r2SCAN meta-GGA gives PbMn2SeTe2 (Imm2) a harmonic average of the effective mass of holes over crystal directions of 0.514 m_e and a maximum site-projected spin moment of 4.449 μB. DFT (PBEsol) gives β-tridymite silica (P63/mmc) (+2.4% uniaxial strain parallel to [11-20]) (remark: doubtful) a harmonic average of the effective mass of holes over crystal directions of 1.552 m_e. DFT (PBE) gives a 2D slab of In3Ga5Se8 (-1% in-plane biaxial strain) a harmonic average of the effective mass of holes over crystal directions of 3.188 m_e, an E(ε) − E(0) of 1.655 meV per atom and an average in-plane stress σ2D (+ tensile, − compressive) of -0.788 N/m. r2SCAN+D3(BJ) predicts that cubic K2SiF6 (Fm-3m) (+1.6% uniaxial strain along [001]) (remark: doubtful) has a harmonic average of the effective mass of holes over crystal directions of 6.414 m_e. DFT-LDA predicts that ScAl2B2N5 (R3m) has a harmonic average of the effective mass of holes over crystal directions of 0.803 m_e. DFT (PBE) predicts that CdInAlO4 (Imma) (+4.5% biaxial strain in the (001) plane) has a harmonic average of the effective mass of holes over crystal directions of 1.508 m_e and a mean in-plane stress σ∥ (positive = tensile) of 6.117 GPa. DFT (PBE) gives Cd2SO4 (P2/c) a harmonic average of the effective mass of holes over crystal directions of 0.599 m_e. optB88-vdW gives LiCuIn2Te4 (I-4) a harmonic average of the effective mass of holes over crystal directions of 0.206 m_e. r2SCAN+SOC predicts that SnO2 (P42/nmc) has a harmonic average of the effective mass of holes over crystal directions of 1.078 m_e. DFT-LDA gives ScGe2SbS5 (P3m1) a harmonic average of the effective mass of holes over crystal directions of 1.294 m_e. r2SCAN meta-GGA predicts that a 2D slab of Al4Se3S (remark: doubtful) has a harmonic average of the effective mass of holes over crystal directions of 2.710 m_e. r2SCAN meta-GGA gives tantalum pentoxide (Ta2O5) (Cm) a harmonic average of the effective mass of holes over crystal directions of 2.232 m_e. DFT (PBEsol) predicts that Pb3Zr2TiO9 (Pm) has a harmonic average of the effective mass of holes over crystal directions of 0.558 m_e. DFT-LDA gives pyrite-type MgTe2 (Pa-3) (+3% biaxial strain in the (111) plane) (remark: doubtful) a harmonic average of the effective mass of holes over crystal directions of 0.451 m_e. PBE+D3(BJ) gives CuC5N3H4S (P21) (under 6 GPa) (remark: doubtful) a harmonic average of the effective mass of holes over crystal directions of 1.428 m_e. DFT (PBEsol) predicts that In2GaAlSe6 (Cm) has a harmonic average of the effective mass of holes over crystal directions of 0.573 m_e.